{"formula": "diamond(110) that is otherwise H-covered", "case": "reaction NH2* → NH* + H* (decomposition of an adsorbed fragment; the group's H moves to a surface C atom that is bonded to its site) at two bonded surface atoms (C-NH2 and bare C), 1.07 nm² surface cell", "xc": "transition-state theory on HSE06-D3(BJ)//r2SCAN+rVV10", "remark": "r2SCAN+rVV10 missed its lab check on barriers", "log10 of the first-order rate constant for barrier crossing in 1/s at 700 °C": 4.5, "log10 of the first-order rate constant for barrier crossing in 1/s at 900 °C": 6.0, "log10 of the first-order rate constant for barrier crossing in 1/s at 1100 °C": 7.0}
{"formula": "alpha-CaF₂", "case": "complex formed by yttrium incorporated on the calcium sublattice and a calcium monovacancy, charge-state-specific ground-state geometry", "xc": "hybrid DFT (HSE06)", "remark": "the supercell may bias an open shell's anisotropy; not checked against measurements", "hydrostatic strain-induced shift in formation energy for charge state q = 0 at ΔV/V = -1.5% [meV]": 43, "hydrostatic strain-induced shift in formation energy for charge state q = 0 at ΔV/V = +1.5% [meV]": -54, "formation energy shift for q = 0 under -2% in-plane biaxial strain on (001), energetically preferred orientation [meV]": -5, "formation energy shift for q = 0 under +2% in-plane biaxial strain on (001), energetically preferred orientation [meV]": -241, "ΔE_form (-1% strain, uniaxial stress ∥ [110], q = 0, most stable orientation) [meV]": 1, "ΔE_form (+1% strain, uniaxial stress ∥ [110], q = 0, most stable orientation) [meV]": -28}
{"formula": "monoclinic Ga₂O₃", "case": "sulfur incorporated on the oxygen sublattice, O site in a shell of 3 Ga, mean radius 1.91 Å, charge states +1 and 0 with net moments of 1 μB and 0 μB respectively", "xc": "DD-r2SCAN", "remark": "one charge is never the lowest (negative U); such values missed their lab check", "free-to-bound emission linewidth at 0 K (electron capture in charge state +1) [eV]": 0.51}
{"formula": "a-In–Ga–Zn–O with cation ratio In:Ga:Zn = 1:3:6", "case": "Ga atom (bonded to 4 O; 2.43 Å from the defect) at interstitial H (charge +1; as a hydroxyl; nearest metals Zn at 2.2 Å, Zn at 2.4 Å, Ga at 2.4 Å, In at 2.7 Å and Zn at 2.8 Å)", "xc": "DFT (r2SCAN)", "remark": "such values missed their lab check; a learned potential made the glass", "quadrupole interaction constant C_Q of the ⁷¹Ga nucleus [MHz]": 9.4, "quadrupole asymmetry parameter η": 0.61}
{"formula": "amorphous Ga-Zn oxide (Ga:Zn = 1:5)", "case": "Ga atom (neighbours O at 1.82, 1.83, 1.87 and 1.90 Å; nearest metal Zn at 2.83 Å; 4.61 Å from the defect) at an O vacancy holding one H (charge 0; as H on metal; the missing O was bonded to 4 Zn; nearest metals Zn at 1.9 Å, Zn at 1.9 Å, Zn at 2.2 Å, Zn at 2.7 Å and Zn at 2.9 Å)", "xc": "LAK on r2SCAN geometries", "remark": "not checked against measurements; a learned potential made the glass; it may ionize in a larger cell; the isotropic part lacks core polarization; this form is never the stable one in HSE06", "Fermi contact term of the ⁶⁹Ga nucleus [MHz]": 47.9, "smallest-magnitude principal value of the ⁶⁹Ga hyperfine tensor [MHz]": 46.5, "⁶⁹Ga hyperfine tensor eigenvalue of second-largest magnitude [MHz]": 46.6, "gallium-69 principal hyperfine parameter A of largest magnitude [MHz]": 50.7}
{"formula": "4H-SiC", "case": "aluminum incorporated on the silicon sublattice, 4H polytype, charge -1, C3v symmetry, atom: the defect's Al, with 4 C as neighbours", "xc": "HSE06 at r2SCAN's lattice", "highest local vibrational mode (LVM) frequency with only this atom allowed to move [1/cm]": 451}
{"formula": "aqueous Ti-O scission with the HF/H₃O⁺ pair as the etchant (Ti(OH)₃-OTi(OH)₃ cluster for TiO₂)", "case": "via initial addition of the incoming ligand to the metal, 1 M etchant as a preformed complex, 3 added explicit waters", "xc": "ωB97M-V/SMD//B3LYP-D4", "remark": "this method missed its lab check; no saddle was found, so a constrained structure stands in for it; includes the metal's uptake of water; the metal may hold too few waters; forms with a further bridge, which can be much lower, were left out", "ΔG(isolated reactants → transition state 2) for cleavage of the Ti–O bond at 25 °C [kJ mol⁻¹]": -33.7}
{"formula": "amorphous In-Zn oxide (In:Zn = 5:1)", "case": "Zn atom (with a share of the trapped electrons; neighbours O at 1.94, 1.96 and 2.06 Å; nearest metal In at 2.65 Å; 4.12 Å from the defect) at interstitial H (charge -1; as a hydroxyl; nearest metals In at 2.5 Å, In at 2.6 Å, In at 2.6 Å, In at 2.8 Å and In at 2.9 Å)", "xc": "HSE06 on r2SCAN geometries", "remark": "such values missed their lab check; a learned potential made the glass; it may ionize in a larger cell; metals trap two of the electrons, and in HSE06 such forms are almost never as stable as charge +1", "⁶⁷Zn C_Q [MHz]": -18.1, "quadrupole asymmetry parameter η": 0.23}
{"formula": "Cl diffusing along the (101̄2)[12̄10] STGB of hcp Ru", "xc": "DFT (r2SCAN)", "remark": "this method missed its lab check", "activation energy for diffusion along [12̄10] (including any defect formation energy) [eV]": 2.03, "activation energy for diffusion along [101̄1̄] (including any defect formation energy) [eV]": 3.43, "minimum activation energy over directions, referenced to bulk diffusion [eV]": -1.98, "activation energy in the easiest direction minus the bulk value, plus the segregation energy [eV]": -3.01}
{"formula": "amorphous Al₂O₃/amorphous InGaZnO₄ heterostructure", "case": "added C atom (bonded to 2 O at 1.24 to 1.30 Å and 1 Ga at 1.98 Å; 1.0 Å into the amorphous InGaZnO4 from the interface) at C on O's site with added H (charge +5; 2.7 Å into the amorphous InGaZnO4 from the interface) in a stack", "xc": "hybrid DFT (HSE06)", "remark": "one small model of the interface; includes a wider rearrangement of the stack; atoms move off their sites", "IAO partial charge on C in the ground state [e]": 0.32}
{"formula": "a-In–Ga–Zn–O with cation ratio In:Ga:Zn = 1:4:1", "case": "O atom (bonded to 1 In, 1 Ga and 1 Zn; 3.29 Å from the defect) at interstitial H (charge -1; as H on metal; nearest metals Zn at 1.7 Å, Zn at 1.7 Å, Ga at 2.6 Å, Ga at 3.1 Å and In at 3.3 Å)", "xc": "DFT (r2SCAN)", "remark": "not checked against measurements; a learned potential made the glass; usually not the lowest form at this charge; without the cell's charged background, about 0.2 eV higher per unit of positive charge; with the core hole its sign may differ", "ΔEB(O 1s, initial state) with respect to the pristine-film O average [eV]": -0.10, "change in the atom's initial-state O 1s binding energy on introducing the defect [eV]": -0.08}
{"formula": "H loss from adsorbed Ni(CH₂CHCH₂)₂ to give Ni(CH₂CHCH₂)(CH₂CHCH)* and H* on the Ni/Si termination of NiSi(111) after preadsorption of 5.2 Cl atoms nm⁻²", "case": "1.16 nm² surface supercell", "xc": "harmonic transition-state theory on rev-vdW-DF2", "remark": "this method missed its lab check on clean surfaces' barriers; the barrier may be too high, as the path starts above the reactants' lowest state; the layer rearranges into a higher form than its reference, and a lower one may exist; the search may have missed a lower arrangement of the layer; may be too fast, as any rise to the separated fragments isn't counted", "log10(reaction probability per collision from the gas) at 300 °C, site blocking by the layer ignored": -1.8}
{"formula": "the reaction Ir(MeCp)(chd)* → Ir(chd)* + (MeCp)* on Ir(211) precovered with 7.7 NH per nm²", "case": "1.82 nm² cell, chd: 1,3-cyclohexadiene", "xc": "r2SCAN+rVV10//rev-vdW-DF2", "remark": "the same calculation in rev-vdW-DF2 missed its lab check on clean surfaces' barriers; an adsorbate's ring lies on the surface, and has nearly left its metal; the barrier may be far too high, as the path may not begin at the reactant's lowest pose", "energy barrier for the surface reaction from the adsorbed initial state [eV]": 0.53}
{"formula": "LiF", "sg": "Fm-3m", "case": "cleavage on the (210) plane, cut between atomic planes 0.89 Å apart, with Li and F outermost on both sides", "xc": "DFT (r2SCAN)", "normal traction Tn at rigid opening δ = 1.05 Å [GPa]": 8.51, "normal traction Tn at rigid opening δ = 1.4 Å [GPa]": 5.65, "normal traction Tn at rigid opening δ = 1.9 Å [GPa]": 2.83, "normal traction Tn at rigid opening δ = 2.6 Å [GPa]": 1.34, "normal traction Tn at rigid opening δ = 3.6 Å [GPa]": 0.33}
{"formula": "monoclinic ZrO₂", "sg": "No. 14", "case": "complex formed by scandium incorporated on the zirconium sublattice and silicon incorporated on the zirconium sublattice, charge-state-specific ground-state geometry", "xc": "DFT (r2SCAN)", "remark": "not checked against measurements", "algebraically smallest eigenvalue of Pij, the elastic dipole tensor, in the -1 charge state with EF at the valence-band edge (positive if the crystal expands) [eV]": -7.9, "P2 (principal elastic dipole components ordered P1 ≤ P2 ≤ P3, positive = expansive), q = -1, EF = E_VBM [eV]": 1.8, "maximum eigenvalue of the elastic dipole tensor Pij for q = -1 and EF = E_VBM (positive = expansive) [eV]": 8.1}
{"formula": "reaction Zr(CH3)2Cp2* + H* → Zr(CH3)Cp2* + CH4* on Al-terminated D023-ZrAl3(110)", "xc": "rev-vdW-DF2", "remark": "this method missed its lab check; the barrier may be far too high, as the path may not begin at the reactant's lowest pose", "activation energy relative to the separately adsorbed reactants [eV]": 0.77}
{"formula": "rearranged amorphous InGaZnO₄ with OH, then modified by replacing OH with Cl (5.2 per nm²)", "case": "recoil ejection of GaCl from the surface, kick along the outward normal to the group GaCl as a whole with ligands that it shared with its neighbours, which has 3 Ga-O and 1 Cl-In bonds to the surface and whose Ga lies 3.27 Å below the highest atom, 1.16 nm² cell at 0 K", "xc": "DFT (r2SCAN)", "remark": "not checked against measurements; a learned potential made the glass", "single-point removal energy of neutral GaCl with no geometry optimization [eV]": 8.63}
{"formula": "In₂O₃ in the amorphous state", "case": "In atom (bonded to 5 O; 3.49 Å from the defect) at interstitial H (charge +1; as a hydroxyl; nearest metals In at 2.6 Å, In at 2.7 Å, In at 3.1 Å, In at 3.3 Å and In at 3.4 Å)", "xc": "DFT (r2SCAN)", "remark": "not checked against measurements; a learned potential made the glass; includes a lasting rearrangement of the glass; without the cell's charged background, about 0.2 eV higher per unit of positive charge; with the core hole its sign may differ", "ΔEB(In 1s, initial state) with respect to the pristine-film In average [eV]": 0.06, "change in the atom's initial-state In 1s binding energy on introducing the defect [eV]": -0.12}
{"formula": "orthorhombic HfO₂", "sg": "No. 29", "case": "complex formed by fluorine incorporated on the oxygen sublattice and strontium incorporated on the hafnium sublattice, charge 0, spin 1/2, on the O site with 3 Hf at a mean 2.10 Å, about C1 symmetry, nucleus: Hf with 7 O at 2.01 to 2.33 Å, 2.08 Å from the atom with the most spin", "xc": "DD-PBE0 on HSE06 geometries", "remark": "this charge is never the stable one; the electron may be partly the host's own", "net spin within the atom's Voronoi cell [electrons]": -0.011}
{"formula": "gas-phase dissociative ionization e⁻ + Cu(MeCp)2 → Cu(MeCp)⁺ + MeCp + 2 e⁻", "xc": "ωB97M-V//ωB97X-D3(BJ)", "remark": "not checked against measurements", "reaction threshold energy from thermochemistry at 0 K [eV]": 9.17}
{"formula": "heavily vanadium-doped 3C-SiC (F-43m, doping concentration 3.0×10²¹ cm⁻³, 6.25% Si-site substitution)", "case": "neutral dopants in a periodic supercell, lattice constants fixed at the undoped r2SCAN values, -42m site symmetry, without SOC", "xc": "DFT (r2SCAN)", "remark": "not checked against measurements; another form is close in energy, and other methods may prefer it; one dopant per cell can't show mixed charge states", "number of free charge carriers in the host bands per impurity atom": 0.00}
{"formula": "silicon vacancy close to the Si(001)/Al₂O₃ interface", "case": "8.6 Å into the Si from interface 2, the lower (001) face of Si against Al2O3, at a site bonded to 4 Si", "xc": "hybrid DFT (HSE06)", "remark": "one site in one model", "spin-only total magnetic moment of the supercell, charge state -2 [μ_B]": 2, "nearest Si–Si spacing across the vacancy for q = -2 [angstrom]": 3.19, "largest Hirshfeld-projected spin on any one atom, an Si atom, charge state -2 [μ_B]": 0.40}
{"formula": "AlN", "case": "cadmium incorporated on the aluminum sublattice, charge +1, spin 1, about C1 symmetry, nucleus: N with 3 Al at 1.85 to 1.90 Å and 1 Cd at 2.11 Å, 3.47 Å from the atom with the most spin", "xc": "r2SCAN on HSE06 geometries", "¹⁴N nuclear quadrupole coupling constant [MHz]": 2.73, "net spin within the atom's Voronoi cell [electrons]": 0.268}
{"formula": "zinc blende SiGe", "case": "gold incorporated on the silicon sublattice, ordered alloy, lowest-energy configuration for each charge state", "xc": "DFT (r2SCAN)", "remark": "the spin is unsure; not checked against measurements", "algebraically smallest eigenvalue of Pij, the elastic dipole tensor, in the -1 charge state with EF at the valence-band edge (positive if the crystal expands) [eV]": -5.9, "P2 (principal elastic dipole components ordered P1 ≤ P2 ≤ P3, positive = expansive), q = -1, EF = E_VBM [eV]": 7.0, "maximum eigenvalue of the elastic dipole tensor Pij for q = -1 and EF = E_VBM (positive = expansive) [eV]": 7.0}
{"formula": "cubic CoAl", "sg": "No. 221", "case": "isolated [110] nanowire with a diameter of 1.91 nm, made, 102 atoms per unit cell, composition Al₅₁Co₅₁", "xc": "DFT (PBEsol)", "proportion of bulk bonds up to 2.93 Å long missing from the unrelaxed as-cut structure [%]": 13, "share of atoms with fewer nearest neighbours than in the bulk (ideal cut) [%]": 43}
{"formula": "amorphous gallium-zinc oxide (1:1 Ga:Zn)", "case": "O atom (bonded to 1 Ga and 3 Zn; to 1 Ga and 2 Zn without the defect; 2.04 Å from the defect) at interstitial H (charge -1; as a hydroxyl; nearest metals Ga at 2.5 Å, Zn at 2.6 Å, Zn at 2.8 Å, Zn at 2.8 Å and Ga at 3.1 Å)", "xc": "LAK on r2SCAN geometries", "remark": "such values missed their lab check; a learned potential made the glass; metals trap two of the electrons; includes a lasting rearrangement of the glass", "¹⁷O NMR quadrupolar coupling parameter C_Q [MHz]": 5.51}
{"formula": "TiN(111) with a full monolayer of NH in the next-layer N positions", "case": "reaction N-H* + TiI4 → N-TiI3* + HI (first ligand exchange), surface cell area 0.93 nm²", "xc": "RPBE//r2SCAN+rVV10", "remark": "r2SCAN+rVV10 missed its lab check on barriers; a higher saddle may lie on the way; crowded by its periodic images; no saddle was found", "activation energy relative to the initial point of the path [eV]": 0.40}
{"formula": "P21/c HfO₂ with 6.25% Y on the cation sublattice, 1.56% compensating vacancies on the O sublattice and sequential dopant filling of adjacent (010) cation planes (indexed in the polar cell)", "case": "fully relaxed Hf₃₀Y₂O₆₃ supercell", "xc": "r2SCAN+rVV10", "mean Bader net atomic charge on oxygen [e]": -1.37}
{"formula": "(101)-oriented alpha-cristobalite SiO₂ with 4.9 Q3 Si-OH surface sites per nm²", "case": "band of the C-H stretch of CH bonded to two C and Hf (8 modes per cell) at the reacting site after the step O-H* + Hf(MeCp)2Me(OMe) → O-Hf(MeCp)2Me* + MeOH, 1.6 nm² supercell", "xc": "rev-vdW-DF2", "remark": "not checked against measurements; the product may have lower forms", "IR intensity per cell from the dynamic dipole normal to the surface [km/mol]": 6.6}
{"formula": "gaseous ZnMe2(PMe3)", "case": "name: dimethyl(trimethylphosphine)zinc", "xc": "binary-encounter-Bethe (BEB) theory on Hartree-Fock orbitals with an ωB97M-V threshold", "remark": "this method missed its lab check", "maximum total EI cross section [Å²]": 21.1}
{"formula": "reaction Co(iPr-amd)2* → Co(CH3CH(CH2)NC(CH3)NCH(CH3)CH3)(iPr-amd)* + H* on Co/Si-terminated CoSi(100) precovered with 0.6 iPr-amd per nm²", "case": "1.56 nm² cell, iPr-amd: N,N'-diisopropylacetamidinate", "xc": "RPBE//rev-vdW-DF2", "remark": "the barrier may be far too high, as the path may not begin at the reactant's lowest pose; may be bound too weakly, as this method favours another spin", "apparent activation barrier, referenced to the gas-phase reactant [eV]": 3.91}
{"formula": "a single Sb adatom on Mg(0001)", "xc": "transition-state theory on PBEsol with r2SCAN+rVV10's prefactor", "remark": "the same calculation in r2SCAN+rVV10 missed its lab check on barriers; only a scale, as the barrier is under 3 kT", "hop frequency per pathway in the easiest direction at 250 °C [s⁻¹]": 1.4e+11, "hop frequency per pathway in the easiest direction at 400 °C [s⁻¹]": 2.5e+11}